Calculated properties

[PBEsol] lone Sn adatom at a square-microfaceted A step on Pt(111) (remark: the same calculation in r2SCAN+rVV10 missed its lab check on metal adatoms): E_ads(step foot) relative to the gas-phase atom (negative = exothermic) = -6.110 eV
[r²SCAN+rVV10] lone Zn adatom at a square-microfaceted A step on Ru(0001) (remark: this method missed its lab check on metal adatoms; the slab's magnetism may be an artefact): E_ads(step foot) relative to the gas-phase atom (negative = exothermic) = -2.876 eV
[RPBE] isolated In adatom at the B-type step (triangular microfacet) on Cu(111) (remark: the same calculation in r2SCAN+rVV10 missed its lab check on metal adatoms): E_ads(step foot) relative to the gas-phase atom (negative = exothermic) = -2.540 eV
[RPBE] single Pd adatom at a densely packed step edge of Nb(110) (remark: the same calculation in r2SCAN+rVV10 missed its lab check on metal adatoms; the slab's magnetism may be an artefact): E_ads(step foot) relative to the gas-phase atom (negative = exothermic) = -4.329 eV
[RPBE] a single Rh adatom at a close-packed step of Ni(100) (remark: the same calculation in r2SCAN+rVV10 missed its lab check on metal adatoms): E_ads(step foot) relative to the gas-phase atom (negative = exothermic) = -4.617 eV
[r²SCAN+rVV10] isolated Pt adatom at the B-type step (triangular microfacet) on Au(111) (remark: this method missed its lab check on metal adatoms; the adatom is metastable, as it's lower once it enters or rearranges the surface): E_ads(step foot) relative to the gas-phase atom (negative = exothermic) = -5.047 eV
[PBEsol] lone In adatom at a square-microfaceted A step on Ir(111) (remark: the same calculation in r2SCAN+rVV10 missed its lab check on metal adatoms): E_ads(step foot) relative to the gas-phase atom (negative = exothermic) = -4.799 eV
[r²SCAN+rVV10] a single Nb adatom at a close-packed step of Al(100) (remark: this method missed its lab check on metal adatoms; the adatom is metastable, as it's lower once it enters or rearranges the surface; functionals disagree on its spin): E_ads(step foot) relative to the gas-phase atom (negative = exothermic) = -4.932 eV